PBEsol predicts that C4Ge7Sn in P3m1, #156 (+1% strain along [11-20], no Poisson relaxation) has an electronic DOS in a window of about ±0.4 eV centered on the Fermi energy of 0.169 states/eV per atom, an elastic strain energy of 0.986 meV per atom and an axial stress under uniaxial loading (tensile positive) of 1.951 GPa.